Calculated properties

We ran DFT-LDA on Co2Pb3Sn (Fmm2, No. 42) and found that its mean density of states in a window of roughly ±0.4 eV centred on EF is 0.755 states/eV per atom, its polycrystalline shear modulus in the Voigt-Reuss-Hill approximation is 44.81 GPa, its E_Hill is 117.2 GPa, its ω_max(Γ) of the simulation cell is 182.9 1/cm, its ν (Hill average) is 0.307 and its longitudinal wave velocity of the polycrystalline aggregate is 3.569 km s⁻¹.